First-principles data

Compound	Symmetry	System	expt.	Method	Remark	Result
3R graphite (C)	-	ε_[11-20] = -1.5%, uniaxial	unstrained C (diamond, Fd-3m): band gap 5.48 eV (0 K)	r2SCAN	-	computed energy band gap 0.00 eV
Cr4Al11	#2	-	-	SOGGA	doubtful: the cell's symmetry or starting geometry may have kept it from a lower structure	volume per atom 14.3 Å3/atom
BaAl2Si2O8	#147	-	-	PBEsol	-	computed energy band gap 4.97 eV
Si3GeSn2	#156	-	-	r2SCAN	-	cell parameter a 4.101 Å; lattice parameter c 20.62 Å; mass per unit volume 4.360 g/cc; average nearest-neighbor distance ⟨dNN⟩ 2.466 Å
Sr2CrNbO6	#12	ferromagnetic (010) planes stacked antiferromagnetically	-	r2SCAN	-	largest local magnetic moment (spin contribution) 2.697 Bohr magnetons
Ga2SSe2	#164	-	-	rev-vdW-DF2	-	elastic constant C33 28.71 GPa; elastic constant C44 4.60 GPa; isotropic Poisson ratio (VRH) 0.344
Mn2Ir2Co2GaSi	P-4m2	-0.75% biaxial strain in the (001) plane	-	PBEsol	-	average DOS within approximately ±0.2 eV of the Fermi level 0.369 states/eV per atom; spin polarization near EF 95.39 %; largest local magnetic moment (spin contribution) 3.258 Bohr magnetons; E_strained − E_unstrained 0.908 meV atom⁻¹; mean in-plane stress (negative in compression) -1.537 GPa
Ca2V2Ni11Pd	I4/mmm	at 4 GPa	-	r2SCAN	-	cell parameter a 5.206 Å; lattice parameter c 14.49 Å; mass per unit volume 7.898 g/cc; average nearest-neighbor distance ⟨dNN⟩ 2.484 Å; distance from vanadium to the closest atom in its first coordination shell 2.468 Å; maximum first-shell V–neighbour separation r_max 2.603 Å